| Crystal | Space group | expt. | Theory | Remark | Energy of formation [eV/atom] |
|---|---|---|---|---|---|
| YRhPO | P4/nmm | - | N12 | doubtful: it includes the strain energy of another functional's geometry | -2.06 |
| rhombohedral SrPd2In | R-3m | - | SevenNet-0 (machine-learned potential) | - | -0.66 |
| monoclinic Pt3Se4Te2 | Cm | - | r2SCAN+D3(BJ)-ATM | - | -0.43 |
| monoclinic Pb5SnSeS5 | Pm | - | PET-OMat-S (machine-learned potential) | - | -0.53 |
| corundum-type V2O3 | R-3c | formation enthalpy = -290 kcal/mol (298 K) | HSE06 | doubtful: it includes the strain energy of another functional's geometry | -2.81 |
| monoclinic Hf2ScRu4In | P2/m | - | PBEsol | - | -0.55 |
| monoclinic K2AlGaSe4 | C2 | - | SCAN+rVV10 | - | -1.16 |
| monoclinic MgSn2 | C2/m | - | r2SCAN-L | doubtful: it includes the strain energy of another functional's geometry | 0.06 |